compound  space group  system  method  remark  result
the aqueous cleavage of the Si-Si bond of Si(OH)3-SiH3 (a cluster model of silicon) by HO2⁻ (keeping its O-O bond)  -  3 further explicit waters, etchant at 1 mol/L, associative path  ωB97M-V/SMD//B3LYP-D4  this method missed its lab check  Gibbs energy change ΔG for forming the prereaction complex from the separated reactants at 25 °C -16.6 kJ/mol; free energy of the Si–O bond-forming transition state TS1 relative to the isolated reactants at 25 °C 15.7 kJ/mol; relative Gibbs energy of intermediate 1 (adduct, 25 °C, separated reactants = 0) -1.0 kJ/mol; ΔG(separated reactants → TS2) for Si–Si bond cleavage at 25 °C 25.2 kJ/mol; Gibbs free energy of the second intermediate (bond cleaved, new group on the central atom) relative to the separated reactants at 25 °C -6.6 kJ/mol; G(TS3, H transfer) − G(isolated reactants) at 25 °C -1.6 kJ/mol
neutral He atom interacting with a neutral Sn atom in vacuum  -  lowest electronic state found, relative to the separated-atom limit  scalar-relativistic Hartree-Fock  not checked against measurements  interaction energy ΔE_int at 0.1 Å 6730.1 eV; interaction energy ΔE_int at 0.125 Å 4645.9 eV; interaction energy ΔE_int at 0.15 Å 3384.2 eV; interaction energy ΔE_int at 0.2 Å 2015.3 eV; interaction energy ΔE_int at 0.25 Å 1307.8 eV; interaction energy ΔE_int at 0.3 Å 878.9 eV
ScRuP  P-62m  r2SCAN structure  PBEsol + Boltzmann transport with a constant mean free path  not checked against measurements  relative resistivity change in a transverse magnetic field (orbital effect, averaged over three axes, B times mean free path of 100 T nm) 0.48 %; relative resistivity change in a transverse magnetic field (orbital effect, averaged over three axes, B times mean free path of 1000 T nm) 29 %; longitudinal Lorentz-force magnetoresistance Δρ/ρ_0 (three-axis mean, B × mean free path = 100 T nm) 0.30 %; longitudinal Lorentz-force magnetoresistance Δρ/ρ_0 (three-axis mean, B × mean free path = 1000 T nm) 16 %
gas-phase reaction TeHMe → TeH + Me  -  -  PBE0-D3(BJ)  spin-orbit coupling is treated only roughly  bond dissociation energy at 298 K (as an enthalpy) 219.0 kJ/mol; reaction entropy ΔS_r (298 K, 1 bar) 129 J/(mol K)